ordered Sb₂Se₁.₅Te₁.₅ (Cm), isolated sheet, 1 monolayer by rev-vdW-DF2 (remark: doubtful) => ionization energy 5.36 eV
Sc-Pt-In compound ScPt₂In, (110)-oriented slab, thickness ≈ 9 Å by PBEsol => cell parameter a 4.600 Å, lattice parameter b 6.506 Å, mean NN distance 2.722 Å, distance between the outermost atomic planes 7.386 Å
cobalt boride CoB (I4₁/amd), (110) surface, film thickness 4.1 Å by LDA (remark: doubtful: it includes the strain energy of another functional's geometry) => surface energy σ 2.77 J/m2
manganese zinc carbide Mn₂ZnC (P6₃/mmc), (101̄0) surface, film thickness 12.2 Å by HSE06 => average DOS within approximately ±0.2 eV of the Fermi level 0.275 states/eV per atom, degree of spin polarisation around E_F -25.66 %, max. atomic spin moment m_s 3.676 μB
V-Pt compound VPt (P4/mmm) by r2SCAN+D3(BJ)-ATM => calculated band gap E_g 0.00 eV
ordered InTe₀.₅S₀.₅ (Cm) by PET-OMAD-S+D3(BJ) (machine-learned potential) => compression modulus 34 GPa
indium gallium aluminum arsenide In₃GaAl₂As₆ (Cm), neutral antisite aluminum on the arsenic sublattice (Al_As) (next to 1 Al and 3 In), supercell size: 36 atoms by PBEsol => calculated electronic gap between occupied and empty levels 0.000 eV
ordered Hf₀.₅Zr₀.₅S₂ (C2/c), isolated sheet, 2 layers thick by r2SCAN+D3(BJ)+SOC => calculated band gap E_g 1.43 eV
Y-Ir-Zn compound Y₂Ir₃Zn (R3̄m), neutral iridium monovacancy (V_Ir), supercell size: 24 atoms by PBEsol => average DOS within approximately ±0.4 eV of the Fermi level 0.687 states/eV per atom
HfNbCS (P6̄m2), tantalum at the niobium position (Ta_Nb), site fraction 1/8 by r²SCAN => cell parameter a 3.351 Å, c-axis lattice parameter 11.72 Å, average distance from the dopant site to its 3 nearest neighbors 2.221 Å, relative change in mean atomic volume -0.114 %
MnFe2Si (Fm-3m), Be substituting for Fe, 12.5% Be by PBEsol => cell parameter a 5.509 Å, average distance from the dopant site to its 8 nearest neighbors 2.369 Å, relative change in mean atomic volume -0.687 %
ordered Cs₂SeTe₀.₅S₁.₅ (P1) by MACE-MPA-0 (machine-learned potential) => volume per atom 40.4 Å³/atom
Ba-Au-Cu compound Ba₂AuCu (R3m), (112̄0) surface, film thickness 6.8 Å by LDA => vacuum work function 1.90 eV
VPt12Pd3 (P4/mmm) by HSE06 => average DOS within approximately ±0.4 eV of the Fermi level 0.952 states/eV per atom
Hf-Zr-Mo-Zn compound HfZrMoZn (P4mm), (110) surface, film thickness 7.1 Å by r2SCAN+SOC (remark: doubtful: it includes the strain energy of another functional's geometry) => surface energy σ 2.01 J/m2
MnFePt6Ni (Fmm2) by HSEsol => calculated band gap E_g 0.00 eV
Mo₃PtSe₂S₂Te₄ (Cm) by PBEsol => calculated band gap E_g 0.00 eV
ordered Cs₀.₆Rb₀.₄I (C2/m), (100) surface, film thickness 7.6 Å by r²SCAN => calculated lowest direct band-gap energy E_dir 3.300 eV
Sn5O6 (P21/c) by r²SCAN => calculated widest gap in the density of states around E_F 1.771 eV, calculated electronic gap between occupied and empty levels 1.771 eV
Ca-La-Ir compound Ca₂La₃Ir₂ (C2/m), (110) surface, film thickness 3.7 Å by r²SCAN => surface energy σ 0.81 J/m2
tetragonal CePdAl₃ by HSE06 (remark: doubtful: it includes the strain energy of another functional's geometry) => E_f -0.77 eV/atom
Sr₂SiO₄ (Fddd), (001) surface, film thickness 9.7 Å by HSE06 => surface energy σ 0.74 J/m2
AlBrI₂ (Cm), neutral iodine monovacancy (V_I) (2-fold site), relative to the pure elements, supercell of 36 atoms by LDA (remark: doubtful: it includes the strain energy of another functional's geometry) => E_form 3.97 eV
SiSO (I2₁2₁2₁) by revTPSS => volume per atom 18.7 Å³/atom
cubic ZrAl₃, hafnium at the zirconium position (Hf_Zr), site fraction 1/8 by PBEsol => ΔE_sub 0.39 eV
LaNi4Si2 (I4/mcm), (101) surface, 10.3 Å film by PET-OMat-S (machine-learned potential) => surface energy σ 1.39 J/m2
Sr5CaZn4 (P4/mmm) by r2SCAN+D3(BJ)-ATM => E_f -0.13 eV/atom
Ba2Nb5O9 (P4/mmm), Sc substituting for Nb (5-fold site), 1 in 10 by r2SCAN+SOC => average DOS within approximately ±0.4 eV of the Fermi level 0.210 states/eV per atom
Pt5Ge (C2/m) by PBEsol (remark: without LO-TO splitting) => highest Γ-point phonon frequency 237 1/cm
Li₂TlICl₂ (I4̄2m) by mBEEF => E_f -1.59 eV/atom
Sc-Co compound Sc₄Co (I4/m) by LDA (remark: doubtful: it includes the strain energy of another functional's geometry) => E_f -0.16 eV/atom
vanadium tin germanide VSnGe (P3₂12) by LDA => net magnetization 0.00 μB/atom